Calculated properties

H adsorbed on clean Cu(111), coverage 4.6 nm⁻², reaction 1/2 H2(g) → H(surface), 0.66 nm² cell by r2SCAN+rVV10 (remark: this method missed its lab check) → mean reaction energy (from zero up to this coverage) -0.37 eV, mean reaction energy (from 1.5 per nm² up to this coverage) -0.36 eV
clean W(110) surface, C atom (in C5H5; bonded to H and 2 C, and to W of the surface; C-C 1.47 to 1.48 Å, C-surface W 2.37 Å; one of 2 alike) of the adsorbed product of the step RuCp2 → Ru(C5H5)* + C5H5*, coverage 0.88 per nm² by RPBE ΔSCF on r2SCAN+rVV10 geometries (remark: not checked against measurements; the product may have lower forms) → core-level C 1s binding-energy shift (relative to C bonded to H, 2 C and Ru in gaseous RuCp2, after adding the adsorbate-free surface's work function) -1.13 eV
a-SiO2 (4.1 OH/nm²), reaction [C4H9O3P]H* + HfI4 → [C4H9O3P]HfI3* + HI at a full inhibitor layer of butylphosphonic acid (bound by BuPO3H2 + OH* → PC4H10O3* + H2O; 3.4 per nm²), less one molecule per cell,, 1.45 nm² cell by r2SCAN+rVV10 (remark: not checked against measurements; a chelated product may be lower; one patch of a glass that a learned potential made; the slab has a lower form) → reaction energy (from the separated reactants to the separated products) -1.05 eV
an isolated pair of neutral Kr and Sn atoms, lowest electronic state found, relative to the separate atoms by scalar-relativistic Hartree-Fock (remark: not checked against measurements) → interaction energy (0.7 Å apart) 916.3 eV, interaction energy (0.8 Å apart) 561.1 eV, interaction energy (0.9 Å apart) 347.2 eV, interaction energy (1 Å apart) 222.3 eV, interaction energy (1.1 Å apart) 147.7 eV, interaction energy (1.2 Å apart) 100.9 eV
GaN:S (P6₃mc) with [S] = 6.1×10²⁰ cm⁻³ (1.39% of N sites), periodic array of neutral dopants, at the undoped r2SCAN lattice, no spin-orbit coupling by TASK on r2SCAN geometries (remark: not checked against measurements) → Fermi level above the conduction band edge 0.936 eV
germanium (Ge), (P_{Ge}–H_{i}) defect complex, at the measured lattice, charge 0, atom: P with 3 Ge at 2.38 Å, part of the defect by r2SCAN ΔSCF (remark: such values missed their lab check, which had only other elements; one k-point can split like atoms by about 0.3 eV) → core-level P 2p binding-energy shift (relative to P on Ge's site at charge +1) -1.03 eV, initial-state part of the P 2p shift (relative to P on Ge's site at charge +1) -1.10 eV, final-state (screening) part of the P 2p shift (relative to P on Ge's site at charge +1) 0.07 eV
gaseous TaCl3(OSiMe3), name: trichloro(trimethylsiloxo)tantalum by ωB97M-V//ωB97X-D3(BJ) (remark: not checked against measurements; spin-contaminated) → adiabatic electron affinity 1.71 eV
NiO (100) surface, no adsorbates, etch step CHF3(g) → CHF2 (near the surface, with no covalent bond to it) + F (on 1 Ni) (CHF3 breaking its C-F bond), 1.38 nm² cell by r2SCAN+rVV10 (remark: its electronic state is in doubt; no Hubbard U) → zero-point correction to the activation barrier (from the adsorbed state) -0.16 eV, zero-point correction to the transition-state energy (relative to the separated reactants) -0.14 eV, zero-point correction to the reaction energy (from the separated reactants to the product) -0.10 eV
zinc-blende InP (space group F-43m), interstitial Ru by HSE06 (remark: a lower state may be missing; a charge may not be stable; this method missed its lab check) → highest stable charge 2 e
iridium (Ir) (space group Fm-3m, no. 225), freestanding 1.11 nm thick membrane with (111) surface orientation, made, 5 atomic layers, with 7.8 H atoms/nm² adsorbed in an ordered layer on the top face, 300 K, current along [10-1] by RPBE on rescaled r2SCAN geometries (remark: not checked against measurements) → ballistic conductance per width (Fermi level shifted by -0.2 eV) 21.4 G₀/nm, ballistic conductance per width (Fermi level shifted by -0.1 eV) 22.1 G₀/nm, ballistic conductance per width (Fermi level shifted by +0.1 eV) 20.0 G₀/nm, ballistic conductance per width (Fermi level shifted by +0.2 eV) 19.8 G₀/nm
free-standing pristine monolayer 1H-WSe2 by r2SCAN+rVV10 → in-plane lattice constant 3.304 Å
monoclinic ZrO2 of space group P21/c doped with Al (12.5% of cation sites) and Si (6.25% of cation sites), compensated by vacancies on 3.12% of O sites, stress-free, one quasi-random Zr26Al4Si2O62 cell by r2SCAN+rVV10 → effective coordination number of Al 5.0, mean bond length of Al 1.884 Å, effective coordination number of Zr 6.3, mean bond length of Zr 2.119 Å, effective coordination number of Si 4.6, mean bond length of Si 1.738 Å
a-InGaZnO4 model prepared by cooling at 3 K/ps, In atom (neighbours O at 2.13, 2.14, 2.15, 2.27 and 2.28 Å; H at 1.90 Å; nearest metal Ga at 3.12 Å; 1.9 Å from the defect) at interstitial H (charge -1; as H on metal; nearest metals In at 1.9 Å, Zn at 1.9 Å, Zn at 2.5 Å, In at 3.2 Å and In at 3.3 Å) by r2SCAN (remark: not checked against measurements; a learned potential made the glass; usually not the lowest form at this charge; includes a lasting rearrangement of the glass; without the cell's charged background, about 0.2 eV higher per unit of positive charge; with the core hole its sign may differ) → initial-state In 1s binding-energy shift (relative to its element's mean in the defect-free film) -0.18 eV, initial-state In 1s binding-energy shift (relative to the same atom without the defect) 0.26 eV
the gas-phase dissociative ionization e⁻ + Mo(NtBu)2H2 → Mo(NtBu)2H + H⁺ + 2 e⁻ by PBE0-D3(BJ)//ωB97X-D3(BJ) (remark: not checked against measurements) → thermochemical threshold energy at 0 K 16.60 eV
planar-constrained hexagonal h-Al0.67Sc0.33N with 4.17% of the cations replaced by Lu, stress-free, one quasi-random Al30Sc16Lu2N48 cell by r2SCAN+rVV10 → effective coordination number of N 4.5, mean bond length of N 2.025 Å
ordered In0.125Al0.875N (space group Cm, no. 8), Ru_{i} defect, an ordered alloy, with the pure elements as reservoirs by rev-vdW-DF2 with HSE06 band edges (remark: a lower state may be missing; an unsure finite-size correction; not converged with the cell's size; not checked against measurements) → formation energy with Fermi level in mid gap 6.21 eV, most stable charge with Fermi level in mid gap 2 e
hafnium-doped R3m InGaZnO4 with a dopant concentration of 3.1×10²¹ cm⁻³ (25% of the gallium sites), crystal with Ga and Zn in separate layers, periodic array of neutral dopants, at the undoped r2SCAN lattice, no spin-orbit coupling by r2SCAN (remark: the same calculation in HSE06 missed its lab check) → optical effective mass of the electrons 0.642 m_e, unscreened plasma energy 2.57 eV
hydroxylated α-Al2O3(0001) (15.3 bridging OH/nm²), C atom (in C9H17N2Zr; bonded to 3 H and N; one of 4 alike) of the adsorbed product of the step O-H* + ZrCp(NMe2)3 → O-Zr(C5H5)(NMe2)2* + HNMe2, coverage 0.73 per nm² by r2SCAN ΔSCF on r2SCAN+rVV10 geometries (remark: its lab check passed, but had no case like this; the product may have lower forms) → core-level C 1s binding energy (from the vacuum level of the adsorbate-free surface, calibrated to one measured line) 289.34 eV
O vacancy with added N near the amorphous HfO2/amorphous In3GaZn2O8 interface, 2.9 Å into the amorphous In3GaZn2O8 from interface 1 by r2SCAN (remark: one site in one model; includes a wider rearrangement of the stack; a lower structure may be missing; its depth differs with its charge; not checked against measurements) → binding energy (positive if bound) relative to a free N atom (Fermi level at the VBM of amorphous In3GaZn2O8) 2.21 eV
CoAl(110) slab with one Ni atom substituted at the Co site 2.1 Å below its Al/Co-terminated surface by r2SCAN+rVV10 on rescaled rev-vdW-DF2 geometries (remark: the same calculation in rev-vdW-DF2 missed its lab check on pure metals; the slab may have a lower magnetic state) → substitution energy (Ni taken from ferromagnetic solid Ni, Co returned to ferromagnetic solid Co) -0.33 eV, segregation energy (from the like site 4.1 Å deep, negative if this site is favored) -0.21 eV
cyclo-C(CH)CHCHCHCH adsorbed on Rh(211) by rev-vdW-DF2 → shortest bond from adsorbate C to surface Rh 2.01 Å, C-H bond length within the adsorbate 1.14 Å, longest C-C bond length within the adsorbate 1.48 Å
beta-LiPb, r2SCAN structure by r2SCAN + Boltzmann transport with a constant mean free path (remark: this method missed its lab check; the lattice has imaginary phonons at 295 K in one or more functionals; the bands' parts of the mean Hall coefficient nearly cancel, so unequal scattering could change even its sign) → ordinary weak-field Hall coefficient at 295 K (negative if electron-like) -0.063 ×10⁻¹⁰ m³/C
bare TiSi2 (001) substrate (C54 phase), N atom (bonded to O, and to 2 Si and Ti of the surface) of intact adsorbed NO, coverage 0.64 per nm² by PBEsol ΔSCF on r2SCAN+rVV10 geometries (remark: its lab check passed, but had no case like this; the thin slab distorts; the surface is metastable, as it has a lower form; at best metastable, as a reacted form is lower) → core-level N 1s binding energy (from the Fermi level, calibrated to one measured line) 398.88 eV
CH2NH2* → CH2* + NH2* on Ru(10-11) by optB88-vdW//rev-vdW-DF2 (remark: not checked against measurements) → reaction energy (each species adsorbed separately) -0.68 eV